HSE06 gives Ag$_2$AlInTe$_4$ in Pc a calculated bandgap of 1.53 eV.